Crystal & Space group & System & Theory & Remark & Result \\
\hline
CoCu intermetallic & #187 & - & PBEsol & - & formation energy per atom 0.16 eV atom⁻¹ \\
CdZnSeTe & #156 & biaxial ε∥ = -1%, (0001) plane & PET-OMat-S (machine-learned potential) & without LO-TO splitting & highest Γ-point phonon frequency 171 cm-1 \\
RuNi intermetallic & #123 & - & r2SCAN & - & minimum optical phonon frequency ω_min at the Γ point (imaginary modes negative) 184.9 cm-1 \\
CuAlTi2O6 & R3 & - & r2SCAN & - & lattice constant a 5.014 angstrom; c-axis lattice parameter 13.47 angstrom; ρ_calc 4.795 g cm⁻³; average nearest-neighbour interatomic distance 1.898 angstrom; shortest Al nearest-neighbour distance 1.891 angstrom; longest Al–neighbour distance in the first coordination sphere 1.969 angstrom \\